Simulation summary

| Crystal | Space group | Theory | Remark | Alloy formation enthalpy from the I$\bar{4}$2m parent compounds MnNi$_{4}$Ge$_{6}$ and MnNi$_{4}$Si$_{6}$ [meV per atom] |
|---|---|---|---|---|
| MnNi4Si5Ge | Cm | r²SCAN+rVV10 | doubtful: it includes the strain energy of another functional's geometry | 4.243 |